Calculated properties

Formula & Symmetry & Case & measured & Theory & Remark & Surface energy [J/m2] \\
\hline
BrLaSe(010) slab & No. 62 & 9.0 Å film & - & GGA-PBE & - & 0.11 \\
Fe$_{4}$Ni(110) slab & No. 87 & 4.5 Å film & - & EAM (force field) & - & 1.78 \\
FeNiPd(010) slab & No. 44 & 8.8 Å film & - & WC & doubtful: it includes the strain energy of another functional's geometry & 2.44 \\
4H-Ag & P63/mmc & (0001) surface, 4.8 Å film & Ag (Fm-3m): mean surface energy = 1.14 J/m² (crystal-vapor) & r²SCAN & doubtful: it includes the strain energy of another functional's geometry & 0.91 \\
AlAs$_{2}$Ga(11$\bar{2}$0) slab & No. 156 & 8.0 Å film & - & GGA-PBEsol & - & 0.66 \\
ZrO2 & P42/nmc & (100) surface, 9.1 Å film & ZrO2 (tetragonal, P42/nmc): mean surface energy = 0.9 J/m² (nanostructure, surface enthalpy, nanocrystalline samples, area from XRD crystallite size, oxide melt solution calorimetry) & PW91 & doubtful: it includes the strain energy of another functional's geometry & 1.37 \\
alpha-CuInSe$_{2}$(110) slab & - & 6.1 Å film & - & GGA-PBEsol & - & 0.39 \\
Ca2SnO4 & Pbam & (010) surface, 9.7 Å film & - & GGA-PBEsol & - & 1.32 \\